| crystal | symmetry | case | functional | remark | result |
|---|---|---|---|---|---|
| tetragonal Cu2SrTe2 | I4/mmm | [100] axis strained uniaxially by -1.2% | BLYP | - | V/N 26.4 Å³/atom |
| monoclinic IrSeSi | P21/c | - | AM05 | - | V/N 17.0 Å³/atom |
| TiCu2Ga | F-43m | - | WC | doubtful: it includes the strain energy of another functional's geometry | relative total energy (Fm-3m phase taken as zero) 52.53 meV/atom |
| trigonal Hf2Se4Te2Zr | P3m1 | - | r2SCAN+rVV10 | without LO-TO splitting | highest optical phonon frequency at Γ 251 1/cm |